HISS predicts that the (10$\bar{1}$0) facet of Cr$_3$Fe$_3$GeAs$_2$ in P$\bar{6}$2m (20.4 Å thick layer) has a total magnetic moment per atom of 2.00 Bohr magnetons per atom.
PBEsol predicts that IrRuCo2Ni4Al8 in Fmm2 (remark: doubtful) has a total magnetic moment per atom of 0.04 Bohr magnetons per atom.